Computed values

r2SCAN meta-GGA run on amorphous Ga-Zn mixed oxide with a molar Ga-to-Zn ratio of 5:1, O atom (bonded to 3 Ga; 3.67 Å from the defect) at interstitial H (charge -1; as a hydroxyl; nearest metals Ga at 2.5 Å, Ga at 2.5 Å, Ga at 2.5 Å, Zn at 2.6 Å and Ga at 3.2 Å) (remark: such values missed their lab check; a learned potential made the glass; metals trap two of the electrons) finished: NQCC C_Q for ¹⁷O = 4.75 MHz, EFG asymmetry parameter η = 0.55
r2SCAN meta-GGA run on amorphous phase of In-Ga-Zn-O with 3:2:1 cation stoichiometry, O atom (bonded to 2 In, 1 Ga and 1 Zn at 1.85 to 2.26 Å), quenched structure 4, no defects (remark: such values missed their lab check; a learned potential made the glass) finished: NQCC C_Q for ¹⁷O = -2.81 MHz, EFG asymmetry parameter η = 0.38
r2SCAN meta-GGA run on amorphous In-Ga oxide (In:Ga = 2:1), O atom (bonded to 3 In and 1 Ga; 2.39 Å from the defect) at an O vacancy (charge +2; the missing O was bonded to 2 In and 1 Ga; nearest metals Ga at 1.9 Å, In at 2.5 Å, In at 2.8 Å, In at 3.2 Å and In at 3.6 Å) (remark: such values missed their lab check; a learned potential made the glass; includes a lasting rearrangement of the glass) finished: NQCC C_Q for ¹⁷O = -3.41 MHz, EFG asymmetry parameter η = 0.71
HSE06 on r2SCAN geometries run on amorphous In-Ga-Zn oxide (In:Ga:Zn = 2:3:1), O atom (bonded to 2 In, 1 Ga and 1 Zn; 2.88 Å from the defect) at interstitial H (charge -1; as a hydroxyl; nearest metals Zn at 2.2 Å, In at 2.4 Å, In at 2.6 Å, In at 2.8 Å and Ga at 3.3 Å) (remark: such values missed their lab check; a learned potential made the glass; metals trap two of the electrons, and in HSE06 such forms are almost never as stable as charge +1; the sign means little, as η is near 1) finished: NQCC C_Q for ¹⁷O = -2.49 MHz
r2SCAN meta-GGA run on amorphous Ga-Zn mixed oxide with a molar Ga-to-Zn ratio of 1:2, O atom (bonded to 2 Ga and 1 Zn at 1.89 to 1.97 Å), quenched structure 5, no defects (remark: such values missed their lab check; a learned potential made the glass) finished: NQCC C_Q for ¹⁷O = 4.19 MHz, EFG asymmetry parameter η = 0.50
LAK on r2SCAN geometries run on amorphous In-Ga-Zn oxide (In:Ga:Zn = 2:1:3), O atom (bonded to 2 In and 1 Ga; 2.63 Å from the defect) at an O vacancy holding one H (charge +1; as H on metal; the missing O was bonded to 3 In and 1 Zn; nearest metals In at 2.0 Å, Zn at 2.3 Å, In at 2.4 Å, In at 2.5 Å and Zn at 2.8 Å) (remark: such values missed their lab check; a learned potential made the glass) finished: NQCC C_Q for ¹⁷O = 4.17 MHz
LAK on r2SCAN geometries run on amorphous In-Ga mixed oxide with a molar In-to-Ga ratio of 1:2, O atom (bonded to 1 In and 2 Ga; 2.56 Å from the defect) at an O vacancy holding one H (charge -1; as H on metal; the missing O was bonded to 1 In and 2 Ga; nearest metals Ga at 1.7 Å, Ga at 1.9 Å, In at 2.2 Å, In at 3.2 Å and Ga at 3.5 Å) (remark: such values missed their lab check; a learned potential made the glass; the structure isn't a minimum in HSE06; metals trap two of the electrons, and in HSE06 such forms are almost never as stable as charge +1) finished: NQCC C_Q for ¹⁷O = 4.92 MHz
LAK on r2SCAN geometries run on amorphous phase of In-Ga-Zn-O with 1:4:1 cation stoichiometry, O atom (bonded to 1 In, 1 Ga and 1 Zn; 3.18 Å from the defect) at an O vacancy (charge 0; the missing O was bonded to 1 Ga and 2 Zn; nearest metals Zn at 1.5 Å, Ga at 1.7 Å, Zn at 1.9 Å, Ga at 3.2 Å and In at 3.6 Å) (remark: such values missed their lab check; a learned potential made the glass; includes a lasting rearrangement of the glass) finished: NQCC C_Q for ¹⁷O = 3.68 MHz
HSE06 on r2SCAN geometries run on amorphous In-Zn mixed oxide with a molar In-to-Zn ratio of 5:1, O atom (bonded to 3 In; to 4 In without the defect; 3.12 Å from the defect) at interstitial H (charge +1; as a hydroxyl; nearest metals In at 2.6 Å, In at 2.8 Å, In at 2.9 Å, In at 2.9 Å and In at 3.1 Å) (remark: such values missed their lab check; a learned potential made the glass) finished: NQCC C_Q for ¹⁷O = -2.48 MHz
r2SCAN meta-GGA run on amorphous phase of In-Ga-Zn-O with 2:1:2 cation stoichiometry, O atom (bonded to 2 In and 2 Zn at 1.94 to 2.15 Å), quenched structure 5, no defects (remark: such values missed their lab check; a learned potential made the glass) finished: NQCC C_Q for ¹⁷O = -1.57 MHz, EFG asymmetry parameter η = 0.54
r2SCAN meta-GGA run on amorphous In-Zn mixed oxide with a molar In-to-Zn ratio of 1:5, O atom (bonded to 1 In and 3 Zn at 1.95 to 2.16 Å), quenched structure 3, no defects (remark: such values missed their lab check; a learned potential made the glass) finished: NQCC C_Q for ¹⁷O = 1.28 MHz, EFG asymmetry parameter η = 0.85
r2SCAN meta-GGA run on amorphous In-Ga mixed oxide with a molar In-to-Ga ratio of 1:5, O atom (bonded to 1 In and 2 Ga at 1.82 to 2.23 Å), quenched structure 3, no defects (remark: such values missed their lab check; a learned potential made the glass) finished: NQCC C_Q for ¹⁷O = -3.63 MHz, EFG asymmetry parameter η = 0.68
LAK on r2SCAN geometries run on amorphous In-Ga mixed oxide with a molar In-to-Ga ratio of 3:1, O atom (bonded to 3 In and 1 Ga; 3.83 Å from the defect) at interstitial H (charge +1; as a hydroxyl; nearest metals In at 2.7 Å, In at 2.7 Å, In at 2.8 Å, In at 2.9 Å and In at 3.0 Å) (remark: such values missed their lab check; a learned potential made the glass; includes a lasting rearrangement of the glass; the sign means little, as η is near 1) finished: NQCC C_Q for ¹⁷O = -2.70 MHz
LAK on r2SCAN geometries run on amorphous Ga-Zn mixed oxide with a molar Ga-to-Zn ratio of 2:1, O atom (bonded to 2 Ga and 1 Zn; 3.07 Å from the defect) at interstitial H (charge +1; as a hydroxyl; nearest metals Ga at 2.5 Å, Ga at 2.6 Å, Ga at 2.7 Å, Zn at 2.9 Å and Ga at 2.9 Å) (remark: such values missed their lab check; a learned potential made the glass; includes a lasting rearrangement of the glass) finished: NQCC C_Q for ¹⁷O = 4.81 MHz
r2SCAN meta-GGA run on amorphous In-Zn mixed oxide with a molar In-to-Zn ratio of 1:2, O atom (bonded to 4 Zn at 1.93 to 2.00 Å), quenched structure 3, no defects (remark: such values missed their lab check; a learned potential made the glass; the sign means little, as η is near 1) finished: NQCC C_Q for ¹⁷O = 2.01 MHz, EFG asymmetry parameter η = 0.94
LAK on r2SCAN geometries run on amorphous Ga-Zn mixed oxide with a molar Ga-to-Zn ratio of 1:1, O atom (bonded to 3 Zn; 2.51 Å from the defect) at an O vacancy with one H 2.2 Å away (charge -1; as H on metal; the missing O was bonded to 1 Ga and 3 Zn; the metals nearest to the vacant site are Ga at 1.5 Å, Zn at 1.7 Å, Zn at 1.8 Å, Zn at 2.0 Å and Ga at 3.3 Å) (remark: such values missed their lab check; a learned potential made the glass; metals trap two of the electrons) finished: NQCC C_Q for ¹⁷O = 3.82 MHz
HSE06 on r2SCAN geometries run on amorphous In-Ga mixed oxide with a molar In-to-Ga ratio of 1:1, O atom (bonded to 1 In and 2 Ga at 1.86 to 2.09 Å), quenched structure 8, no defects (remark: such values missed their lab check; a learned potential made the glass) finished: NQCC C_Q for ¹⁷O = 6.03 MHz
LAK on r2SCAN geometries run on amorphous phase of In-Ga-Zn-O with 4:1:1 cation stoichiometry, O atom (bonded to 3 In; 3.93 Å from the defect) at an O vacancy (charge 0; the missing O was bonded to 3 In; nearest metals In at 1.5 Å, In at 2.3 Å, In at 2.8 Å, In at 3.8 Å and In at 3.9 Å) (remark: such values missed their lab check; a learned potential made the glass; includes a lasting rearrangement of the glass) finished: NQCC C_Q for ¹⁷O = 5.08 MHz
HSE06 on r2SCAN geometries run on amorphous In-Zn oxide (In:Zn = 1:3), O atom (bonded to 2 In and 2 Zn; 3.31 Å from the defect) at interstitial H (charge -1; as a hydroxyl; nearest metals In at 2.5 Å, Zn at 2.5 Å, Zn at 2.6 Å, Zn at 2.6 Å and Zn at 2.7 Å) (remark: such values missed their lab check; a learned potential made the glass; it may ionize in a larger cell; metals trap two of the electrons, and in HSE06 such forms are almost never as stable as charge +1; includes a lasting rearrangement of the glass) finished: NQCC C_Q for ¹⁷O = 2.85 MHz
r2SCAN meta-GGA run on amorphous phase of In-Ga-Zn-O with 5:1:3 cation stoichiometry, O atom (bonded to 1 Ga and 2 Zn at 1.82 to 2.10 Å), quenched structure 5, no defects (remark: such values missed their lab check; a learned potential made the glass) finished: NQCC C_Q for ¹⁷O = 2.26 MHz, EFG asymmetry parameter η = 0.61
HSE06 on r2SCAN geometries run on amorphous phase of In-Ga-Zn-O with 1:3:6 cation stoichiometry, O atom (bonded to 1 Ga and 2 Zn at 1.79 to 1.96 Å), quenched structure 5, no defects (remark: such values missed their lab check; a learned potential made the glass) finished: NQCC C_Q for ¹⁷O = 5.19 MHz
HSE06 on r2SCAN geometries run on amorphous Ga-Zn mixed oxide with a molar Ga-to-Zn ratio of 1:5, O atom (bonded to 4 Zn; 2.83 Å from the defect) at an O vacancy (charge +2; the missing O was bonded to 4 Zn; nearest metals Zn at 2.3 Å, Zn at 2.4 Å, Zn at 2.6 Å, Zn at 3.3 Å and Zn at 3.4 Å) (remark: such values missed their lab check; a learned potential made the glass; the sign means little, as η is near 1) finished: NQCC C_Q for ¹⁷O = 2.33 MHz
r2SCAN meta-GGA run on amorphous phase of In-Ga-Zn-O with 3:1:1 cation stoichiometry, O atom (bonded to 2 In and 1 Ga at 1.83 to 2.12 Å), quenched structure 5, no defects (remark: such values missed their lab check; a learned potential made the glass) finished: NQCC C_Q for ¹⁷O = 2.92 MHz, EFG asymmetry parameter η = 0.17
HSE06 on r2SCAN geometries run on a-InGaZnO4 cooled at a rate of 3 × 10¹² K/s, O atom (bonded to 1 In, 1 Ga and 2 Zn; 2.65 Å from the defect) at an O vacancy with one H 2.4 Å away (charge -1; as H on metal; the missing O was bonded to 2 Ga and 1 Zn; the metals nearest to the vacant site are Zn at 1.4 Å, Ga at 1.4 Å, Ga at 2.0 Å, Zn at 3.4 Å and Zn at 3.7 Å) (remark: such values missed their lab check; a learned potential made the glass; it may ionize in a larger cell; metals trap two of the electrons, and in HSE06 such forms are almost never as stable as charge +1) finished: NQCC C_Q for ¹⁷O = -3.56 MHz